Calculated properties

When a (100)-oriented surface of PuSbTe (P4/nmm, No. 129) (film 10.7 angstroms in thickness) is calculated with DFT (PBEsol), the mean distance to the nearest neighbour is 3.032 Å, the distance between the film's outermost nuclei is 8.661 Å and the shortest distance between two atoms is 2.993 Å.
We ran r2SCAN+D3(BJ)-ATM on yttrium monoaluminate (Pmc21, No. 26) and found that its formation energy is -3.61 eV per atom. In experiments on YAlO3 (perovskite, Pnma), the formation enthalpy is -1813.4 kJ/mol (298 K).
When ScNb2B6 (P6/mmm, No. 191) is calculated with EV93, the theoretical band gap is 0.00 eV.
We ran PBEsol+SOC on BaCoSe2O8 (C2/m) and found that its net magnetic moment is 0.25 μB per atom.